Q: What does r2SCAN on HSE06 geometries give for the Y–B complex (Y_Al–B_Al) in w-AlN (charge +1, spin 1/2, about Cs symmetry, nucleus: N with 3 Al at 1.91 to 1.94 Å and 1 Y at 2.96 Å, with the most spin)?
A: The quadrupole coupling eQVzz/h of ¹⁴N is 5.34 MHz and the net spin on the atom (in its Voronoi cell) is 0.783 electrons.